HSE06-D3(BJ)//r2SCAN+rVV10 gives GaCl3 adsorbed on a full inhibitor layer of (dimethylamino)trimethylsilane (bound by SiMe3(NMe2) + H* → SiC3H9* + C2H7N; 2.5 per nm²), less one molecule per cell, on amorphous HfO2 surface bearing 6.7 OH groups per nm² (1.19 nm² surface unit cell) (remark: not checked against measurements; one patch of a glass that a learned potential made) a molecular adsorption energy (negative if bound) of -2.14 eV.
RPBE//r2SCAN+rVV10 predicts that a full inhibitor layer of benzoic acid (bound by PhCOOH → C7H5O2* + ½ H2) on clean TiN (100) facet (1.78 nm² supercell, coverage of 5.6 molecules/nm²) (remark: r2SCAN+rVV10 missed its lab check on layers' densities and losses; its electronic state is in doubt) has a mean reaction energy per molecule of -0.52 eV.
transition-state theory on ωB97M-V//r2SCAN+rVV10 gives trimethoxy(propyl)silane adsorbed on β-Si3N4(0001) with 6.0 OH/nm² and 6.0 NH/nm² (1.50 nm² surface unit cell) (remark: not checked against measurements; the slab has a lower form) a Arrhenius activation energy of molecular desorption (250 °C) of 1.02 eV, a log10 of the rate constant of molecular desorption in s⁻¹ (150 °C) of 7.2, a log10 of the rate constant of molecular desorption in s⁻¹ (250 °C) of 9.6, a log10 of the rate constant of molecular desorption in s⁻¹ (350 °C) of 11.2 and a log10 of the rate constant of molecular desorption in s⁻¹ (450 °C) of 12.3.
r2SCAN+rVV10 predicts that the reaction O-H* + Ru(EtCp)2 → O-Ru(EtCp)* + EtCpH (Ru(EtCp)2 = bis(ethylcyclopentadienyl)ruthenium) at a full inhibitor layer of aniline (bound by aniline + OH* → C6H6N* + H2O; 3.3 per nm²) on (0001)-oriented hexagonal La2O3 with a hydroxyl-terminated surface carrying 10.0 OH sites per nm² (1.20 nm² surface unit cell) (remark: not checked against measurements; from a constrained structure, not a true saddle; the slab has a lower form; the surface has many forms, and lower ones may exist) has a transition-state energy (relative to the separated reactants) of 4.99 eV, an activation barrier (from the adsorbed state) of 5.77 eV and a shift of the transition-state energy by the inhibitor (inhibited less uninhibited surface, each at its best site) of 3.69 eV.
transition-state theory on ωB97M-V//r2SCAN+rVV10 predicts that tricarbonyl(trimethylenemethane)ruthenium adsorbed on a full inhibitor layer of butylphosphonic acid (bound by BuPO3H2 + OH* → PC4H10O3* + H2O; 4.7 per nm²), less one molecule per cell, on amorphous Ta2O5 surface bearing 4.7 OH groups per nm² (at a gas pressure of 10 Pa, in a 1.27 nm² simulation cell) (remark: not checked against measurements; one patch of a glass that a learned potential made; the reference layer relaxed to a lower form; the slab has a lower form; with estimated vibrations) has a log10 of the equilibrium fractional coverage by the intact molecule, ignoring reactions (250 °C) of -7.3.
HSE06-D3(BJ)//r2SCAN+rVV10 predicts that the reaction Si-H* + Ru(dmbd)(CO)3 → Si-Ru(CO)3(dmbd·H)* (Ru(dmbd)(CO)3 = tricarbonyl(2,3-dimethylbutadiene)ruthenium) on Si(100)-(2×1), with one OH and one H on each dimer, and every OH on the same side of the row (1.18 nm² cell) (remark: r2SCAN+rVV10 missed its lab check on barriers; the saddle may be that of another motion) has an activation barrier (from the adsorbed state) of 1.40 eV and a transition-state energy (relative to the separated reactants) of 0.66 eV.
transition-state theory on HSE06-D3(BJ)//r2SCAN+rVV10 gives H2 adsorbed on amorphous SiO2 surface with an OH density of 4.1 nm⁻² and chemisorbed O-Co(C5H5)* formed when cobaltocene reacts at O-H* and releases CpH (at a gas pressure of 10 Pa, in a 1.45 nm² simulation cell) (remark: not checked against measurements; one patch of a glass that a learned potential made; the precursor's own reaction is doubtful; the slab has a lower form) a log10 of the equilibrium fractional coverage by the intact molecule, ignoring reactions (250 °C) of -11.6.
r2SCAN+rVV10 predicts that the reaction MoCl5 → MoCl4* + Cl* on cobalt (0001) with 100% of its fcc hollows filled by adsorbed H (0.84 nm² surface unit cell) (remark: the saddle may be that of another motion) has a Mo-Cl distance at the transition state (a bond that the reaction breaks) of 4.01 Å, a lower bound on the transition state's imaginary frequency of 22 cm-1 and a zero-point correction to the transition-state energy (relative to the separated reactants) of -0.01 eV.